First-principles data

LDA predicts that D022 Pd3V has a magnetic moment per atom of 0.00 Bohr magnetons per atom.
revPBE gives FeTiLa2O6 [P4/mmm] (on the lattice of La2TiScO6) a magnetic moment per atom of 0.32 Bohr magnetons per atom.
vdW-DF2 predicts that NaLiMn2S4 [Pmm2] (+1% biaxial strain in the (001) plane, other dimensions held) (remark: not the ground state) has a magnetic moment per atom of 1.00 Bohr magnetons per atom.
PBE+U predicts that Na2MnFeO3 [P212121] has a magnetic moment per atom of 0.14 Bohr magnetons per atom.
WC gives BiTb2O2 [I4/mmm] (+3% biaxial strain in the (100) plane) a magnetic moment per atom of 2.37 Bohr magnetons per atom.
PBEsol predicts that Co8Ta3Ti [P-4m2] (on the lattice of TiMo3Co8) has a magnetic moment per atom of 0.19 Bohr magnetons per atom.
PBE predicts that PtCo [Pm-3m] has a magnetic moment per atom of 1.16 Bohr magnetons per atom. As measured, PtCo (tetragonal, P4/mmm) has a saturation moment per atom of 1.18 μB.
PBEsol predicts that HFeO2 [P-1] (at 2 GPa) has a magnetic moment per atom of 0.00 Bohr magnetons per atom.